BaCr2O7 in C2/c
functional: r2SCAN+U
mass density: 3.66 g/cm3
decomposition energy ΔE_d (compound minus competing phases): 10 meV atom⁻¹

CuCrTiSe4 in Imma, orthorhombic
functional: r²SCAN
mass density: 5.55 g/cm3
decomposition energy ΔE_d (compound minus competing phases): -7 meV atom⁻¹
atomization energy per atom: 4.09 eV/atom
total DOS at the Fermi energy: 0.07 per eV per atom
experiment: CuCrTiSe4 (spinel, Fd-3m): density 5.575 g/cm³ (X-ray density)

GdInO3 in P63cm
functional: r²SCAN
mass density: 7.38 g/cm3
decomposition energy ΔE_d (compound minus competing phases): -5 meV atom⁻¹
atomization energy per atom: 5.77 eV/atom

MgBeTe2 in I-42d, tetragonal
functional: r2SCAN+rVV10
mass density: 4.37 g/cm3
decomposition energy ΔE_d (compound minus competing phases): 38 meV atom⁻¹
atomization energy per atom: 3.38 eV/atom

Cs2MnS2 in Ibam, orthorhombic
functional: r²SCAN
mass density: 3.88 g/cm3
decomposition energy ΔE_d (compound minus competing phases): -41 meV atom⁻¹
atomization energy per atom: 3.44 eV/atom

MnP-type WP
functional: PBEsol
mass density: 12.50 g/cm3
decomposition energy ΔE_d (compound minus competing phases): 27 meV atom⁻¹
total DOS at the Fermi energy: 0.40 per eV per atom
experiment: density 12.4 g/cm³

La2PtZn in P2_1/m, monoclinic
functional: r²SCAN
mass density: 8.49 g/cm3
decomposition energy ΔE_d (compound minus competing phases): 23 meV atom⁻¹
atomization energy per atom: 4.54 eV/atom
total DOS at the Fermi energy: 0.71 per eV per atom

KTbO2 in R-3m, rhombohedral
functional: r2SCANh
mass density: 5.91 g/cm3
decomposition energy ΔE_d (compound minus competing phases): -155 meV atom⁻¹
experiment: density 5.84 g/cm³ (α-NaFeO2 type, X-ray density)

Mg2Ni2Ga in C2/c
functional: r²SCAN
mass density: 5.21 g/cm3
decomposition energy ΔE_d (compound minus competing phases): 52 meV atom⁻¹
atomization energy per atom: 3.38 eV/atom
total DOS at the Fermi energy: 0.33 per eV per atom

ordered Hf0.5Ti0.5N in R-3m, rhombohedral
functional: r²SCAN
mass density: 9.96 g/cm3
decomposition energy ΔE_d (compound minus competing phases): 40 meV atom⁻¹
atomization energy per atom: 7.07 eV/atom
total DOS at the Fermi energy: 0.39 per eV per atom

Th3In2C in Cmmm, orthorhombic
functional: r²SCAN
mass density: 9.99 g/cm3
decomposition energy ΔE_d (compound minus competing phases): 15 meV atom⁻¹
atomization energy per atom: 5.46 eV/atom
total DOS at the Fermi energy: 0.69 per eV per atom

AgTiF6 in P-1
functional: r2SCAN+U
mass density: 4.03 g/cm3
decomposition energy ΔE_d (compound minus competing phases): -7 meV atom⁻¹